DFT results

Task: estimate the WC result for the cobalt nickel germanide CoNiGe2 (Pmc21) (+2% biaxial strain in the (100) plane).
Answer: density of states within about 0.2 eV of the Fermi level 0.425 states/eV per atom

Task: estimate the DFT-PBEsol result for Cd6Se5Te (R3) (+3% uniaxial strain along [0001], other dimensions held).
Answer: hole mass (harmonic mean over directions) 0.134 m_e, energy relative to the unstrained cell 5.870 meV/atom and uniaxial stress, positive in tension 2.338 GPa

Q: What does optB88-vdW give for Nb4S3Se4Te (P3m1)?
A: The volume is 23 Å³ per atom.

Task: estimate the DFT-r2SCAN result for CdZnSeTe (R3m).
Answer: lattice constant a 4.333 Å, lattice constant c 21.18 Å, density 5.560 g/cm³ and mean distance to the nearest neighbour 2.553 Å

Q: What does DFT-PBEsol give for PtNiGeSi (P21) (-2.25% uniaxial strain along [100])?
A: The density of states within about 0.2 eV of the Fermi level is 0.444 states/eV per atom.

Task: estimate the DFT-PBE result for the gallium scandium aluminum nitride GaSc2AlN4 (P2/m) (remark: doubtful).
Answer: mean electron mass 0.43 electron masses

Q: What does PET-OMat-S (machine-learned potential) give for intermetallic Co2PtPd (Cmmm) (+2% uniaxial strain along [001])?
A: The uniaxial stress, positive in tension is 4.745 GPa.

Q: What does DFT-PBEsol give for In3Al (P4/mmm) (remark: without LO-TO splitting)?
A: The top optical phonon is 192 cm⁻¹.